gas-phase dissociative electron attachment e⁻ + BuPO3H2 → CH3CHCH2CH2P(O)(OH)2 + H⁻, parent molecule: butylphosphonic acid by ωB97M-V//ωB97X-D3(BJ) (remark: not checked against measurements) => thermochemical threshold energy at 0 K 3.41 eV